compound & symmetry & system & theory & result \\
\hline
CoPd$_{3}$GeSi$_{3}$ & Pm & +2% biaxial strain in the (001) plane, other dimensions held & PET-MAD-S 1.6 (machine-learned potential) & energy relative to the unstrained cell 11.40 meV/atom; mean in-plane stress, positive in tension 6.098 GPa \\
BiTeCl & P63mc & +2% biaxial strain in the (0001) plane & PET-MAD-S 1.6+D3(BJ) (machine-learned potential) & energy relative to the unstrained cell 4.056 meV/atom; mean in-plane stress, positive in tension 0.971 GPa \\
In5P4As & R3m & +3% biaxial strain in the (0001) plane & MACE-MPA-0 (machine-learned potential) & energy relative to the unstrained cell 18.37 meV/atom; mean in-plane stress, positive in tension 3.457 GPa \\
BN (boron nitride) & - & nanosheet, +1.6% biaxial strain in its plane & GGA-PBE & energy relative to the unstrained cell 14.64 meV/atom; mean in-plane stress, positive in tension 5.181 N/m \\
CoNi$_{4}$Si$_{10}$ & R-3m & -2% uniaxial strain along [0001] & MACE-MPA-0 (machine-learned potential) & energy relative to the unstrained cell 3.296 meV/atom; uniaxial stress, positive in tension -4.057 GPa \\
Ba10InAl10Bi & Pmm2 & +1.6% biaxial strain in the (001) plane & SevenNet-l3i5 (machine-learned potential) & energy relative to the unstrained cell 2.166 meV/atom; mean in-plane stress, positive in tension 0.658 GPa \\
1T-tin diselenide & P-3m1 & +2.25% uniaxial strain along [11-20] & PET-OMat-S+D3(BJ) (machine-learned potential) & energy relative to the unstrained cell 2.248 meV/atom; uniaxial stress, positive in tension 1.307 GPa \\
PtBrCl & Cc & +0.5% biaxial strain in the (010) plane & rev-vdW-DF2 & energy relative to the unstrained cell 0.142 meV/atom; mean in-plane stress, positive in tension 0.283 GPa \\
Ag2Se & Fm-3m & +1.2% biaxial strain in the (001) plane & GGA-PBEsol & energy relative to the unstrained cell 0.295 meV/atom; mean in-plane stress, positive in tension 0.251 GPa \\
BaSrZr$_{2}$O$_{6}$ & Amm2 & +0.75% uniaxial strain along [010] & MACE-MPA-0 (machine-learned potential) & energy relative to the unstrained cell 0.529 meV/atom; uniaxial stress, positive in tension 1.492 GPa \\
AlNbRu$_{6}$ & P4/mmm & +1.2% biaxial strain in the (001) plane & PET-OMat-S (machine-learned potential) & energy relative to the unstrained cell 2.510 meV/atom; mean in-plane stress, positive in tension 2.426 GPa \\
4H-germanium & - & -3% biaxial strain in the (0001) plane & GGA-PBEsol & energy relative to the unstrained cell 22.32 meV/atom; mean in-plane stress, positive in tension -5.445 GPa \\